Computed values

We ran HSE on a neutral gallium vacancy defect (site 2 of 2) in Mg3Ga2SnO8 (Cm, #8) (28-atom cell, from the pure elements) and found that its formation energy is 9.75 eV. We ran HSE12 on Pt substituting for Ni in a sheet of Sn2NiF6 (1 in 4) (remark: doubtful) and found that its ionization energy is 7.92 eV. We ran TPSSh on In2AlPSbAs (Pm, #6) and found that its onset of strong absorption (10 per μm) is 2.257 eV, its reflectance at 589 nm is 33.69 %, its refractive index at 589 nm is 3.737, its extinction coefficient at 589 nm is 0.323, its refractive index at 193 nm is 1.273 and its extinction coefficient at 193 nm is 2.587. We ran r²SCAN on a neutral P-on-Co antisite in RhCoP (P4/nmm) (24-atom cell) and found that its mean outward shift of the defect site's first shell of neighbours is -0.002 Å and its largest shift of a host atom is 0.211 Å.